Within DFT-r2SCAN, trigonal CsAsP2O8 (P-3) is found to have a Bader volume averaged over Cs sites of 37.0 Å3, a Bader volume averaged over As sites of 5.5 Å3, a Bader volume averaged over P sites of 2.9 Å3 and a Bader volume averaged over O sites of 15.0 Å3.
Within DFT-r2SCAN, tetragonal In5Cu (I4/mcm) is found to have a Bader volume averaged over Cu sites of 16.5 Å3 and a Bader volume averaged over In sites of 24.7 Å3.